First-principles data

compound, symmetry, theory, result
Zr2CSe MAX phase, "P6_3/mmc, No. 194", PBEsol, rise of pressure for each kelvin at fixed volume and 300 K by PBEsol 3.32 MPa/K; absolute value of the mean linear thermal expansion at 300 K by PBEsol 6.8 10⁻⁶/K
DyTl3, Pm-3m, PBEsol, rise of pressure for each kelvin at fixed volume and 300 K by PBEsol 3.50 MPa/K; adiabatic warming under pressure at 300 K by PBEsol 11.0 K/GPa